| Crystal | Case | Functional | Remark | Result |
|---|---|---|---|---|
| free-standing HfO2 slab (parent phase: polar orthorhombic Pca21, orientation: (010), cation layers: 6) | polar axis ∥ c, double-sided HCl adsorption at 1 per 26 Å² per face | r2SCAN+rVV10 | not checked against measurements; the bare film is only metastable; sensitive to the arrangement of H | change in ionisation energy from the bare film (from the bulk band edge, mean of both faces) 0.68 eV |
| α-cristobalite SiO2(101) with 4.9 single silanols per nm² | band of the O-H stretch of weakly hydrogen-bonded OH bonded to Si (the lower in wavenumber of 2 such; one mode per cell) at the reacting site before the step O-HfI3* + NH3 → O-HfI2(NH2)* + HI (earlier: HfI4 binds at O-H and loses I as HI), 1.6 nm² cell | DFT (PBEsol) | not checked against measurements; rough, from few k-points | infrared intensity (per cell, summed over both in-plane directions) 810 km/mol |